Th$_{4}$N (space group Pm-3m); Ziman's formula (on r²SCAN's electron-phonon coupling, with PBEsol's spin-orbit correction); temperature coefficient of the phonon-limited resistivity at room temperature 0.351 % per K
Zr$_{2}$CBi (space group P6$_{3}$/mmc); Ziman's formula (on r²SCAN's electron-phonon coupling, with PBEsol's spin-orbit correction); temperature coefficient of the phonon-limited resistivity at room temperature 0.370 % per K